DFT results

Mn3Ni(10-10) slab [P6_3/mmc], film thickness 4.3 Å | vdW-DF2 (remark: doubtful: it includes the strain energy of another functional's geometry) | surface energy: 2.04 J/m²